DFT results

crystal & case & theory & remark & result \\
\hline
theta-Al$_{2}$O$_{3}$ & $\mathrm{N_{O}}$–$\mathrm{F_{O}}$ pair, charge -1, spin 1/2, on the O site with 3 Al at a mean 1.83 Å and the O site with 4 Al at a mean 1.93 Å, about C1 symmetry, nucleus: Al with 4 O at 1.78 to 1.85 Å, 2.6 Å from the atom with the most spin & PBEsol on HSE06 geometries & this charge is never the stable one & quadrupole coupling constant C$_{Q}$(²⁷Al) 4.09 MHz; N↑ − N↓ in the atom's Voronoi cell 0.164 electrons \\
wurtzite AlN & $\mathrm{Ti_{Al}}$–$\mathrm{Sc_{Al}}$ pair, charge 0, spin 1/2, about Cs symmetry, nucleus: Al with 4 N at 1.88 to 1.91 Å, 3.02 Å from the atom with the most spin & PBEsol on HSE06 geometries & the sign means little, as η is near 1 & quadrupole coupling constant C$_{Q}$(²⁷Al) -2.12 MHz \\